DFT results

SnHgAg₂Se₄ (space group #121) by PET-OMAD-S+D3(BJ) (machine-learned potential) → frequency of the highest optical mode at Γ in the computed cell 229.1 cm^-1